r²SCAN+U run on Ni2GaO4 (Fd-3m) finished: volume = 9.9 Å^3/atom